First-principles data

DFT-PBEsol predicts that AgZn3SbO6 [No. 167] has a directional harmonic mean hole mass ⟨1/m_h*⟩⁻¹ of 1.959 mₑ.
DFT-PBEsol predicts that Cs2NaLaCl6 [P4/mmm] (at 8 GPa) (remark: doubtful) has a directional harmonic mean hole mass ⟨1/m_h*⟩⁻¹ of 3.337 mₑ.
DFT-r2SCAN gives Sr2HfZrO6 (strontium hafnium zirconium oxide) [No. 123] (remark: doubtful) a directional harmonic mean hole mass ⟨1/m_h*⟩⁻¹ of 1.252 mₑ.
DFT-PBE gives rutile tin(IV) oxide [No. 136] ([100]–[001] shear strain: +3.38%) a directional harmonic mean hole mass ⟨1/m_h*⟩⁻¹ of 1.504 mₑ.
DFT-PBEsol gives magnesium germanium nitride [No. 14] (+1% biaxial strain parallel to (010)) (remark: doubtful) a directional harmonic mean hole mass ⟨1/m_h*⟩⁻¹ of 0.956 mₑ.
DFT (LDA) gives MoAsF [No. 160] (+2.25% strain along [1-100], no Poisson relaxation) (remark: doubtful) a directional harmonic mean hole mass ⟨1/m_h*⟩⁻¹ of 1.660 mₑ.
DFT-PBE gives TiSiC2 [No. 156] a directional harmonic mean hole mass ⟨1/m_h*⟩⁻¹ of 0.607 mₑ.
DFT-PBE gives Sn2GeSeTe2 [No. 156] ([1-100]–[0001] shear strain: +3%) (remark: doubtful: the gap is so narrow that the bands may be inverted) a directional harmonic mean hole mass ⟨1/m_h*⟩⁻¹ of 0.077 mₑ.
WC gives ScInN2 (scandium indium nitride) [No. 123] (+1% uniaxial deformation along [110]) (remark: doubtful) a directional harmonic mean hole mass ⟨1/m_h*⟩⁻¹ of 0.590 mₑ.
PBEsol+D3 predicts that InGaAl2N4 (indium gallium aluminum nitride) [No. 156] has a directional harmonic mean hole mass ⟨1/m_h*⟩⁻¹ of 0.653 mₑ.
PBEsol+D3(BJ) gives Na4SnO3 (sodium tin oxide) [No. 9] (-1.6% biaxial strain parallel to (100)) a directional harmonic mean hole mass ⟨1/m_h*⟩⁻¹ of 2.146 mₑ, an E(ε) − E(0) of 1.961 meV atom⁻¹ and a mean in-plane stress (negative in compression) of -1.362 GPa.
DFT-PBE predicts that scandium orthotantalate [No. 115] (lattice fixed to that of YTaO4) (remark: doubtful) has a directional harmonic mean hole mass ⟨1/m_h*⟩⁻¹ of 1.860 mₑ.